Compound; System; Theory; Theoretical Eg (direct) [eV]
HfSnS4; sheet; revTPSS; 1.163